evGW@r2SCAN gives monoclinic Li2Tl2STe3 [C2, no. 5] a calculated smallest direct gap of 1.661 eV. PBE0-1/3 gives orthorhombic KNa2ZnH5 [Immm, no. 71] a calculated smallest direct gap of 4.279 eV. DFT-PBEsol predicts that Mg2HgZn2Se5 [R3m] has a calculated smallest direct gap of 0.531 eV. HISS predicts that monoclinic ordered InP0.5Sb0.5 [Cm, no. 8] has a calculated smallest direct gap of 0.890 eV and a hole mass (harmonic mean over directions) of 0.132 m_e. DFT (LDA) gives cubic Rb3AsSe4 [I-43m, no. 217] a calculated smallest direct gap of 1.082 eV. hybrid DFT (HSE06) gives tetragonal InGa2Al2As5 [I-4m2, no. 119] (uniaxial strain ∥ [110]: +3%) a calculated smallest direct gap of 1.268 eV, an energy relative to the unstrained cell of 5.273 meV/atom and a uniaxial stress, positive in tension of 2.414 GPa. SOGGA11-X gives Pb4S2SeTe [R3m] a calculated smallest direct gap of 2.130 eV. GW (G0W0@HSE06) predicts that KLa2NbO6 [C2/m] (+1.5% biaxial strain in the (010) plane) has a calculated smallest direct gap of 5.824 eV.